Calculated properties

| Crystal | Symmetry | System | Functional | Remark | Result |
|---|---|---|---|---|---|
| C$_6$H$_9$TlF$_3$NO | P2$_1$/c | - | r2SCAN+D4 | - | theoretical band-gap energy 3.9 eV |
| CsSnBiBr$_6$ | P312 | - | hybrid DFT (HSE06) | - | atomic volume 45 A^3/atom |
| RbMgCrBr6 | P312 | - | PBEsol+U+SOC | - | largest atomic spin magnetic moment 3.248 μB; maximum magnitude of the site-projected orbital moment 0.019 μB |
| Cu$_2$CrCl$_6$ | R3 | - | rev-vdW-DF2 | doubtful | atomic volume 21 A^3/atom |
| Ir$_3$Co$_4$Ni | P4mm | - | MACE-MPA-0 (machine-learned potential) | - | B$_0$ 255 GPa |
| PtPd7 | Cmmm | -1.5% uniaxial strain along [001] | DFT (r2SCAN) | - | theoretical band-gap energy 0.0 eV |
| Sr$_3$ZnSb$_2$O$_9$ | P$\bar{3}$m1 | - | PET-OMat-S (machine-learned potential) | - | G$_{Hill}$ 53.84 GPa; aggregate Young's modulus Y (VRH) 142.0 GPa; elastic modulus C$_{11}$ 222.2 GPa; elastic modulus C$_{12}$ 88.00 GPa; elastic modulus C$_{13}$ 78.15 GPa; elastic modulus C$_{33}$ 241.8 GPa |
| Co$_3$Pt$_4$Cu$_5$ | P3m1 | same cell size and shape as Co$_3$Ag$_4$Cu$_5$ | SevenNet-0 (machine-learned potential) | - | elastic modulus C$_{44}$ 17.85 GPa; ν$_{VRH}$ 0.381; v$_L$ (polycrystal) 3.824 km/s; shear sound speed (polycrystalline) 1.675 km/s; θ$_D$^el 234.1 K |
| TaAsTe | P4/nmm | - | hybrid DFT (HSE06) | - | theoretical band-gap energy 0.0 eV |
| Sr$_2$PdPtAu$_2$Al$_4$ | Amm2 | same cell size and shape as Ca$_2$PdPtAu$_2$Al$_4$ | HSE03+SOC | - | theoretical band-gap energy 0.0 eV |
| InAlO$_3$ | R3c | -1% isotropic strain within the (10$\bar{1}$0) plane | hybrid DFT (HSE06) | - | theoretical lowest direct bandgap 4.149 eV |
| VMoNbS$_6$ | Cm | - | MS-B86bl | doubtful: it includes the strain energy of another functional's geometry | enthalpy of formation -0.8 eV per atom |